Simulation summary

With DFT-PBEsol, we obtain for Zn replacing Fe (site 3 of 4) in Fe5Ni3 in C222 (biaxial ε_∥ = +2% in (001) ({110} in cubic indices), 5% Zn) a density of states N(E) averaged over approximately E_F ± 0.4 eV of 1.034 states/eV per atom, a spin polarization near the Fermi level of -41.94 %, a M_tot per cell of 55.85 μ_B and a largest local spin magnetic moment μ_spin of 2.595 μ_B.
With DFT-PBEsol, we obtain for N replacing C in AlCTi3 in R-3m (1 in every 7 substituted) a density of states N(E) averaged over approximately E_F ± 0.4 eV of 0.678 states/eV per atom.
With DFT-PBEsol, we obtain for the (110) surface of FeAl in Pm-3m (6.0 Å film) a surface energy per unit area of 2.34 J/m2.
Calculations on perovskite GdO3Sc with DFT-HSE06 yield a largest local spin magnetic moment μ_spin of 6.867 μ_B.
Calculations on the (11-20) CGeSi2 surface in R3m (10.0 Å thick) with DFT-PBEsol yield a work function of 4.50 eV.
Calculations on a neutral P vacancy (next to 1 Cu and 3 Si) in CuSi2P3 in P3m1 (24-atom cell) with DFT-PBE yield an average nearest-neighbor outward relaxation at the defect site of -0.188 angstrom and a maximum host-atom displacement Δr_max of 0.399 angstrom.
With PBE+D4, we obtain for the (010) surface of CuGaAsCl in Cc (3.9 Å film) an IP of 5.52 eV.
Calculations on B replacing Si in O3SiZn in R32 (1 in every 8 substituted) with DFT-PBE yield a lattice parameter a of 4.938 angstrom, a lattice parameter c of 13.27 angstrom, an average bond length at the dopant site (6 nearest neighbors) of 2.108 angstrom and a volumetric strain based on volume per atom of 1.559 %.
With DFT-r2SCAN, we obtain for GaGe2SbTe5 in P3m1 a density of states N(E) averaged over approximately E_F ± 0.4 eV of 0.291 states/eV per atom.
Calculations on the (010) AsGaIn2Sb2 surface in Imm2 (20.2 Å thick) with PBE+D3 (remark: doubtful: it includes the strain energy of another functional's geometry) yield a surface energy per unit area of 0.54 J/m2.
With DFT (LDA), we obtain for SeTeTi in R3m (remark: doubtful: it includes the strain energy of another functional's geometry) a ΔH_f of -0.82 eV atom⁻¹.
With DFT-HSE06, we obtain for Nb replacing Sn in S2Se2SnZr in P3m1 (1 in every 4 substituted) a calculated energy of the lowest unoccupied state relative to the highest occupied state of 0.000 eV.